reactant complex of the gas-phase protolysis TaH3Cp2 + HI → TaH2Cp2I + H2, S = 0; ωB97X-D3(BJ); Ta–H separation for the bond that undergoes scission in the reaction 1.78 Å; MBO of the Ta–H bond that breaks in the reaction 0.77; H–I separation for the bond that undergoes scission in the reaction 1.68 Å; MBO of the H–I bond that breaks in the reaction 0.79; Ta–I distance (bond formed in the reaction) 4.29 Å; Mayer bond order for the tantalum–iodine bond established in the course of the reaction 0.10